Computed values

When a sheet of HfSn2S6 (space group C2/m) (2 layers) is calculated with HSE06@PBE, the valence band maximum below the vacuum level is 7.20 eV.
We ran vdW-DF2 on a W substitutional on Mo (W_Mo) (site 1 of 2) in Hg2Mo2O7 (space group No. 2) (1/8 substitution) and found that its computed widest DOS gap near the Fermi level E_F is 2.000 eV and its computed occupied-unoccupied gap is 2.000 eV.
When neutral Kr at an interstitial site (Kr_i) in La3PtSi3 (space group No. 2) (28 atoms/cell) is calculated with DFT (r2SCAN), the density of states within about 0.4 eV of the Fermi energy is 0.548 states/eV per atom.
We ran r²SCAN+rVV10 on an InAlPSb(11-20) slab (space group No. 160) (10.5 Å slab) and found that its computed band gap is 0.75 eV.